Task: estimate the hybrid DFT (HSE06) result for Ga substituting for Ge in V4GeSe8 (space group F-43m) (1 in 4) (remark: doubtful).
Answer: net spin magnetization integrated over the cell 30.75 μ_B

Task: estimate the SevenNet-0 (machine-learned potential) result for the (10-10) facet of La3RhAl3Sn2 (space group P-62m) (6.4 Å film).
Answer: γ_surf 0.8 J/m^2

Task: estimate the MACE-MPA-0 (machine-learned potential) result for the (11-20) facet of KMnSbI6 (space group P312) (7.6 Å film).
Answer: γ_surf 0.0 J/m^2

Task: estimate the DFT (LDA) result for NpPd2Ge2 (space group I4/mmm).
Answer: V/N 17 Å³/atom

Q: What does r²SCAN+SOC give for a substitutional Sr impurity at the Ba site in Ba2Au4AlGe3 (space group P-4m2) (25% Sr)?
A: The density of states within about 0.4 eV of the Fermi energy is 0.406 states/eV per atom.

Q: What does DFT (PBEsol) give for the (100) facet of NiAuSn2 (space group Pmmn) (7.7 Å film)?
A: The electron work function is 4.4 eV.

Task: estimate the DFT (r2SCAN) result for a substitutional Fe impurity at the Pt site in Pt2Sn3 (space group P63/mmc) (8.33% Fe) (remark: doubtful: differences from other cells or methods may come from unequal k-meshes, smearings or other settings).
Answer: density of states within about 0.4 eV of the Fermi energy 0.296 states/eV per atom

Task: estimate the MS-PBEl result for MnFeAs (space group F-43m) (remark: doubtful).
Answer: net spin moment 0.7 μ_B/atom